Formula; Symmetry; System; Theory; Remark; Formation energy E_f [eV]
InAl2Sb3; P3m1; neutral Al-on-Sb antisite (site 2 of 6), 36-atom cell, from the pure elements; PET-OMAD-S (machine-learned potential); -; 1.78
IrNi3Si4; #6; neutral silicon-on-iridium antisite, 32-atom cell, from the pure elements; DFT-r2SCAN; doubtful: it includes the strain energy of another functional's geometry; 3.37
W2SeTe3; P3m1; neutral W interstitial, 24-atom cell, from the pure elements; MACE-MPA-0 (machine-learned potential); doubtful: it includes the strain energy of another functional's geometry; 3.34
Li3Au; Fm-3m; neutral Li vacancy (next to 8 Li), 32-atom cell, Au-rich; MACE-MPA-0 (machine-learned potential); -; -0.14
rhombohedral AlLaO3; -; neutral lanthanum monovacancy, 40-atom cell, from the pure elements; SevenNet-l3i5 (machine-learned potential); -; 11.67
CrTiHfN3; #44; neutral hafnium monovacancy, 30-atom cell, from the pure elements; r²SCAN+rVV10; doubtful: it includes the strain energy of another functional's geometry; 2.93
GeSi2O6; C2; neutral O vacancy (site 1 of 3), 36-atom cell, from the pure elements; DFT (LDA); doubtful: it includes the strain energy of another functional's geometry; 4.39
RuCu2Al6; #164; neutral copper monovacancy, 36-atom cell, from the pure elements; DFT-PBEsol; -; 0.96
Mg2ZrO4; #74; neutral zirconium monovacancy, 28-atom cell, from the pure elements; SevenNet-l3i5+D3(BJ) (machine-learned potential); -; 15.05
Ge3N4 (germanium nitride); #220; neutral nitrogen monovacancy, 28-atom cell, N-rich; PBE+D3; doubtful: it includes the strain energy of another functional's geometry; 2.43
ordered Ga0.5Al0.5P; #115; neutral phosphorus-on-aluminum antisite, 32-atom cell, from the pure elements; SevenNet-0+D3(BJ) (machine-learned potential); -; 1.64
TaSTe; #119; neutral native tantalum interstitial, 24-atom cell, from the pure elements; RPBE; doubtful: it includes the strain energy of another functional's geometry; -0.44
SnGe4SeTe4; #8; neutral germanium monovacancy (site 4 of 4), 30-atom cell, from the pure elements; r²SCAN+rVV10; -; 0.35
RuCo3Al4; #123; neutral cobalt-on-aluminum antisite (14-fold site), 32-atom cell, from the pure elements; PET-OMat-S (machine-learned potential); -; 1.74
Au3AgIn; #156; neutral gold monovacancy (next to 3 Ag, 6 Au and 2 In), 30-atom cell, from the pure elements; SevenNet-l3i5 (machine-learned potential); -; 0.39
H2CdGeO4; Pm; neutral Cd vacancy, 32-atom cell, from the pure elements; AM05; doubtful: it includes the strain energy of another functional's geometry; 4.39